Calculated properties

Task: estimate the GGA-PBE result for orthorhombic Ag1 Al1 Cu1 Pt1 in Pmmm (+3.6% uniaxial strain along [001]).
Answer: density of electronic states g(E) within roughly 0.2 eV on either side of the Fermi level 0.375 states/eV per atom, strain-induced change in total energy 7.171 meV/atom and uniaxial stress σ (positive in tension) 4.024 GPa

Q: What does GGA-PBEsol give for tetragonal Fe1 Mn1 Pd6 in P4/mmm (-0.75% biaxial strain in the (001) plane)?
A: The density of electronic states g(E) within roughly 0.2 eV on either side of the Fermi level is 0.705 states/eV per atom, the spin polarisation near the Fermi level is -18.08 %, the maximum local spin moment is 3.793 Bohr magnetons, the strain-induced change in total energy is 1.116 meV/atom and the average in-plane stress (tensile positive) is -1.692 GPa.

Task: estimate the LDA result for monoclinic Ge4 Ni2 Pd1 Ru1 in Pm (+0.5% biaxial strain in the (001) plane).
Answer: density of electronic states g(E) within roughly 0.2 eV on either side of the Fermi level 0.372 states/eV per atom

Q: What does PBE+D3(BJ) give for hexagonal Fe1 Nb1 S4 in P-6m2 (no spin)?
A: The density of electronic states g(E) within roughly 0.2 eV on either side of the Fermi level is 0.910 states/eV per atom and the ΔE relative to the FM-initialized calculation is 118.7 meV per Fe atom.

Q: What does GGA-PBE give for CuAl2-type Ta2Ni?
A: The density of electronic states g(E) within roughly 0.2 eV on either side of the Fermi level is 1.000 states/eV per atom.

Q: What does AM05 give for monoclinic C4 Nb1 Ta2 Ti1 V2 in Pm?
A: The density of electronic states g(E) within roughly 0.2 eV on either side of the Fermi level is 0.263 states/eV per atom.

Q: What does GGA-PBE give for NbW2Mo2 in Fmm2?
A: The density of electronic states g(E) within roughly 0.2 eV on either side of the Fermi level is 0.491 states/eV per atom.

Task: estimate the GGA-PBEsol result for W2Mo in P-3m1 (+3% biaxial strain in the (0001) plane).
Answer: density of electronic states g(E) within roughly 0.2 eV on either side of the Fermi level 0.518 states/eV per atom, average band velocity magnitude at E_F 7.293 10⁵ m/s, strain-induced change in total energy 44.88 meV/atom and average in-plane stress (tensile positive) 14.90 GPa

Task: estimate the LDA result for A15 Mo3Ga (+1.5% uniaxial strain along [001]).
Answer: density of electronic states g(E) within roughly 0.2 eV on either side of the Fermi level 0.453 states/eV per atom

Task: estimate the GGA-PBE result for trigonal C1 N2 Ti3 in P-3m1 (+1% biaxial strain in the (11-20) plane) (remark: doubtful: the k-mesh, or the interpolation on it, may be too coarse).
Answer: density of electronic states g(E) within roughly 0.2 eV on either side of the Fermi level 0.398 states/eV per atom

Task: estimate the WC result for cubic Al1 Cu1 in Pm-3m.
Answer: density of electronic states g(E) within roughly 0.2 eV on either side of the Fermi level 0.339 states/eV per atom and average band velocity magnitude at E_F 9.070 10⁵ m/s

Q: What does GGA-PBE give for RhCuAl2 in P4/mmm?
A: The density of electronic states g(E) within roughly 0.2 eV on either side of the Fermi level is 0.311 states/eV per atom and the average band velocity magnitude at E_F is 6.952 10⁵ m/s.

Task: estimate the RPBE result for orthorhombic Mn1 P2 V1 in Pmn21 (-3% uniaxial strain along [100]).
Answer: density of electronic states g(E) within roughly 0.2 eV on either side of the Fermi level 0.803 states/eV per atom

Q: What does GGA-PBEsol give for C16 Zr2Ni in I4/mcm?
A: The density of electronic states g(E) within roughly 0.2 eV on either side of the Fermi level is 1.099 states/eV per atom.

Task: estimate the r²SCAN result for hexagonal Ca1 Cd1 Pb1 in P-62m.
Answer: density of electronic states g(E) within roughly 0.2 eV on either side of the Fermi level 0.143 states/eV per atom

Q: What does PBE+D3(BJ) give for orthorhombic Ag5 In1 Sn2 in Pmm2 (at 1 GPa)?
A: The density of electronic states g(E) within roughly 0.2 eV on either side of the Fermi level is 0.285 states/eV per atom.

Q: What does GGA-PBE give for IrPtSi2 in P21/m (-1% biaxial strain in the (010) plane)?
A: The density of electronic states g(E) within roughly 0.2 eV on either side of the Fermi level is 0.140 states/eV per atom, the strain-induced change in total energy is 3.398 meV/atom and the average in-plane stress (tensile positive) is -3.716 GPa.

Q: What does SCAN give for tetragonal Li1 Sb2 Sn1 Tl1 in P-4m2?
A: The density of electronic states g(E) within roughly 0.2 eV on either side of the Fermi level is 0.301 states/eV per atom.

Q: What does GGA-PBE give for rhombohedral B1 Ge2 Nb1 in R3m (at 20 GPa)?
A: The density of electronic states g(E) within roughly 0.2 eV on either side of the Fermi level is 0.314 states/eV per atom and the average band velocity magnitude at E_F is 6.690 10⁵ m/s.

Task: estimate the GGA-PBE result for VFeC in P3m1 (at 4 GPa).
Answer: density of electronic states g(E) within roughly 0.2 eV on either side of the Fermi level 0.937 states/eV per atom, average band velocity magnitude at E_F 2.315 10⁵ m/s, spin polarisation near the Fermi level 14.01 % and maximum local spin moment 0.976 Bohr magnetons

Q: What does PBE+D3(BJ) give for rhombohedral C1 Ge2 Si2 in R3m (-1% biaxial strain in the (0001) plane)?
A: The density of electronic states g(E) within roughly 0.2 eV on either side of the Fermi level is 0.164 states/eV per atom.

Task: estimate the GGA-PBEsol result for a nanosheet of Ni1 Se1 (+4% biaxial strain in its plane).
Answer: density of electronic states g(E) within roughly 0.2 eV on either side of the Fermi level 1.089 states/eV per atom, strain-induced change in total energy 11.85 meV/atom and average in-plane stress σ_2D (+ tensile, − compressive) 1.532 N/m

Q: What does GGA-PBEsol give for HfMnCo in Imma (remark: not the ground state)?
A: The density of electronic states g(E) within roughly 0.2 eV on either side of the Fermi level is 1.124 states/eV per atom, the spin polarisation near the Fermi level is -6.11 % and the maximum local spin moment is 0.846 Bohr magnetons.

Task: estimate the r²SCAN result for monoclinic Ge2 Ni3 Pd1 Si2 in Pm (+1.5% biaxial strain in the (010) plane).
Answer: density of electronic states g(E) within roughly 0.2 eV on either side of the Fermi level 0.292 states/eV per atom, strain-induced change in total energy 3.091 meV/atom and average in-plane stress (tensile positive) 1.906 GPa